First-principles data

According to r2SCAN+U, CrBiGeO6 [P42nm, No. 102] has an energy above the ground-state hull of 97 meV atom⁻¹, a mass per unit volume of 7.25 g/cm3 and a formation energy E_f calculated with spin–orbit coupling (SOC) of -1.621 eV/atom. At the r2SCAN meta-GGA level, Mg5Y4 [I4/mmm, No. 139] shows an Y 4d electron count per atom (filled states) of 2.4 and an occupied Y 4d band center relative to the Fermi level of -1.00 eV. At the r2SCAN+rVV10 shifted to the HSE06 gap level, FrFe2Se3 [Cmcm] shows a theoretical offset of the absorption onset above the band gap of 0.13 eV, a direct-transition absorption onset at α = 10 × 10⁴ cm⁻¹ of 2.39 eV, an α at 589 nm (direct transitions only) of 0.00 per μm and a theoretical maximum power conversion efficiency of a 0.5 μm thick solar cell from direct absorption of 15.4 %. At the r2SCAN meta-GGA level, Ru5Sc2GeB2 [P4/mbm, No. 127] shows an average atomic basin volume of scandium from Bader analysis of 9.7 Å³, an average atomic basin volume of ruthenium from Bader analysis of 16.4 Å³, an average atomic basin volume of germanium from Bader analysis of 13.4 Å³ and an average atomic basin volume of boron from Bader analysis of 7.8 Å³. According to r2SCAN meta-GGA, Al2CS [P-4m2] has a mean Bader charge on aluminum atoms of 2.33 e, a mean Bader charge on carbon atoms of -2.95 e and a mean Bader charge on sulfur atoms of -1.71 e. According to r2SCAN+rVV10, SnSrSe3 [P21/c, No. 14] has a Sn 5s electron count per atom (filled states) of 1.3, a DOS-weighted average of E − E_VBM over occupied Sn 5s states of -7.65 eV, a Sn 5p electron count per atom (filled states) of 2.1, a Se 4p electron count per atom (filled states) of 4.8 and a DOS-weighted average of E − E_VBM over occupied Se 4p states of -1.87 eV. At the r2SCAN meta-GGA level, 119Sn Mössbauer spectroscopy of Sn2AuLa [P21/m, No. 11] shows an average isomer shift relative to CaSnO3 or SnO2 of 2.04 mm/s. According to r2SCAN meta-GGA, Al2Pt7Ca3 [R-3m, No. 166] (remark: metallic, and in good metals electrons carry most of the heat) has a B/G ratio of 2.28, a P-wave velocity V_P of 4.38 km s⁻¹, a shear wave velocity of 2.30 km s⁻¹, a v_m of 2.57 km s⁻¹, a Debye temperature (Θ_D) of 291 K and a minimum lattice thermal conductivity of 0.72 W/(m·K).